- GeP, sheet, +0.75% biaxial strain in its plane: PET-OMAD-S (machine-learned potential) strain energy E_s 0.870 meV/atom, mean in-plane 2D stress (positive = tensile) 0.622 N/m
- ordered Sc0.5In0.5N [P4/mmm], +3% axial strain in the [001] direction: PBE+D3(BJ)-ATM strain energy E_s 7.110 meV/atom, σ_uniaxial (tensile > 0) 6.047 GPa
- B6O [R-3m], -1.5% uniaxial strain along [0001]: SCAN strain energy E_s 2.677 meV/atom, σ_uniaxial (tensile > 0) -7.445 GPa
- Sc5InN6 [P2/m], +1% axial strain in the [010] direction: DFT (PBE) strain energy E_s 1.202 meV/atom, σ_uniaxial (tensile > 0) 3.416 GPa
- Mo2S2TeSe [P3m1], +0.5% uniaxial strain along [11-20]: rev-vdW-DF2 strain energy E_s 0.232 meV/atom, σ_uniaxial (tensile > 0) 0.849 GPa
- NiAuSn8 [C222], under biaxial strain of +2% in the (001) plane, other dimensions fixed: DFT (PBE) (remark: doubtful) strain energy E_s 7.641 meV/atom
- indium monosulfide (InS) [I4/mcm], +1.5% strain along [001], no Poisson relaxation: SevenNet-0 (machine-learned potential) strain energy E_s 1.198 meV/atom, σ_uniaxial (tensile > 0) 0.982 GPa
- Pb3GeSn2 [Imm2], under biaxial strain of +1.5% in the (010) plane: MACE-MPA-0 (machine-learned potential) strain energy E_s 1.864 meV/atom, average of the two in-plane principal stresses (tension taken as positive) 0.540 GPa
- ordered Sc0.6In0.4N [R-3m], under biaxial strain of -0.75% in the (0001) plane: DFT (PBE) strain energy E_s 1.858 meV/atom, average of the two in-plane principal stresses (tension taken as positive) -3.292 GPa
- ordered Mg0.5Zn0.5Al2O4 [F-43m], -3% axial strain in the [001] direction: rigid-ion Morse (force field) strain energy E_s 3.278 meV/atom, σ_uniaxial (tensile > 0) -3.576 GPa
- InBP2 [P-4m2], under biaxial strain of +3% in the (001) plane: PET-OMAD-S (machine-learned potential) strain energy E_s 13.94 meV/atom, average of the two in-plane principal stresses (tension taken as positive) 4.067 GPa
- ordered Cd0.5Zn0.5TiO3 [R3], under biaxial strain of +0.5% in the (0001) plane: MACE-MPA-0 (machine-learned potential) strain energy E_s 0.627 meV/atom, average of the two in-plane principal stresses (tension taken as positive) 1.750 GPa
- bismuth bromide (BiBr3) [P6_322], under biaxial strain of -1.5% in the (0001) plane: PET-OMat-S+D3(BJ) (machine-learned potential) strain energy E_s 1.669 meV/atom, average of the two in-plane principal stresses (tension taken as positive) -0.541 GPa
- CdZnSSe [P3m1], -2.4% biaxial strain in the (0001) plane: DFT (PBE) strain energy E_s 9.938 meV/atom, average of the two in-plane principal stresses (tension taken as positive) -2.578 GPa
- ordered Hf0.25Ti0.75O2 [C222], under biaxial strain of -3% in the (001) plane, other dimensions fixed: PET-OMat-S (machine-learned potential) strain energy E_s 28.00 meV/atom, average of the two in-plane principal stresses (tension taken as positive) -12.77 GPa
- Ti2Si3C5 [P3m1], +1% axial strain in the [0001] direction: DFT (PBE) (remark: doubtful: it includes the strain energy of another functional's geometry) strain energy E_s -0.690 meV/atom
- germanium diselenide (GeSe2), 2D slab, +1.6% in-plane biaxial strain: CHGNet 0.3.0 (machine-learned potential) strain energy E_s 1.712 meV/atom, mean in-plane 2D stress (positive = tensile) 0.263 N/m
- cubic palladium diselenide, under biaxial strain of +1.6% in the (111) plane, other dimensions fixed: PET-MAD-S 1.6 (machine-learned potential) strain energy E_s 5.702 meV/atom, average of the two in-plane principal stresses (tension taken as positive) 2.702 GPa
- Si5C3Ge2 [I-4m2], +2.4% uniaxial strain along [001]: DFT (PBEsol) (remark: doubtful) strain energy E_s 4.037 meV/atom
- ordered Sn0.125Si0.375Ge0.5 [Amm2], under biaxial strain of +1.2% in the (001) plane: PET-OMAD-S (machine-learned potential) strain energy E_s 2.021 meV/atom, average of the two in-plane principal stresses (tension taken as positive) 1.171 GPa
- BeHgZn2Te4 [Pm], +4.5% biaxial strain in the (001) plane: DFT (PBEsol) strain energy E_s 29.48 meV/atom, average of the two in-plane principal stresses (tension taken as positive) 3.625 GPa
- Ge5Si3C2 [R3m], +3% biaxial strain in the (0001) plane, other dimensions held: MACE-MPA-0 (machine-learned potential) strain energy E_s 17.40 meV/atom, average of the two in-plane principal stresses (tension taken as positive) 4.920 GPa
- YSc5N6 [Pmmm], under biaxial strain of -1% in the (001) plane: DFT (PBEsol) strain energy E_s 3.645 meV/atom, average of the two in-plane principal stresses (tension taken as positive) -4.767 GPa
- ordered Mg0.2Zn0.8O [R3m], under biaxial strain of +2% in the (10-10) plane: MACE-MPA-0 (machine-learned potential) strain energy E_s 5.680 meV/atom, average of the two in-plane principal stresses (tension taken as positive) 3.628 GPa